Simulation summary

Within r2SCAN+rVV10, C8H21Cl2NOPdS2 (P-1) is found to have a Pd–Cl nearest-neighbor distance of 2.31 angstrom.